Computed values

Q: What does r2SCAN ΔSCF on HSE06 geometries give for a Ga atom (bonded to 1 F at 2.02 Å and 3 As at 2.43 to 2.50 Å; bonded to the added F; 1.4 Å into the In0.5Ga0.5As from the interface) at a Ga dangling bond (backed by three As) with added F (charge 0; 0.6 Å into the In0.5Ga0.5As from the interface) in a stack of Al2O3 on In0.5Ga0.5As(110) (remark: atoms' shifts narrowly missed their lab check; one small model of the interface; the alloy is an ordered stand-in)?
A: The change in the same atom's Ga 2p binding energy on introducing the defect is 0.81 eV.

Task: estimate the RPBE + harmonic transition-state theory on rescaled r2SCAN geometries and vibrations result for carbon diffusing interstitially in iridium oxide (IrO2) [P42/mnm, tetragonal] (C on the O site with that atom kicked out in the ground state, along the fastest diffusion direction, [001], CH4 and H2 at 1 bar each, assuming a dilute solution and no compound formation) (remark: not checked against measurements).
Answer: log10 permeability in atoms/(m·s) at 100 °C -60.5, log10 permeability in atoms/(m·s) at 400 °C -21.2 and log10 permeability in atoms/(m·s) at 800 °C -2.9

Task: estimate the LAK on r2SCAN geometries result for an O atom (bonded to 2 In and 2 Ga; 2.74 Å from the defect) at an O vacancy with one H 3.2 Å away (charge -1; as H on metal; the missing O was bonded to 3 In and 1 Ga; the metals nearest to the vacant site are Zn at 1.4 Å, In at 1.8 Å, In at 2.3 Å, Ga at 3.0 Å and Ga at 3.5 Å) in amorphous InGaZnO4 of low density (5.53 g/cm³) (remark: such values missed their lab check; a learned potential made the glass; metals trap two of the electrons, and in HSE06 such forms are almost never as stable as charge +1; includes a lasting rearrangement of the glass; the sign means little, as η is near 1).
Answer: ¹⁷O NMR quadrupolar coupling parameter C_Q -3.08 MHz

Task: estimate the rev-vdW-DF2 result for the band of the bend of CH bonded to two C and two Ru (the 3rd highest in wavenumber of 3 such; 2 modes per cell) at the reacting site after the step RuCp2 → C10H9Ru* + H* (RuCp2 dissociates at a C-H bond of a ring) on clean Ru(0001) (cell area 1.0 nm²) (remark: not checked against measurements; the product may have lower forms).
Answer: infrared intensity I⊥ (per cell, field perpendicular to the surface plane) 8.3 km/mol